Calculated properties

We ran scalar-relativistic CCSD(T) on the Cd + In system (two neutral atoms in free space) (lowest-lying state found, central collision (b = 0), energy in the centre-of-mass frame) (remark: not checked against measurements) and found that its distance of closest approach (at 1 eV) is 2.297 Å, its distance of closest approach (at 3 eV) is 2.071 Å, its distance of closest approach (at 10 eV) is 1.787 Å, its distance of closest approach (at 30 eV) is 1.521 Å, its distance of closest approach (at 100 eV) is 1.238 Å and its distance of closest approach (at 300 eV) is 0.977 Å.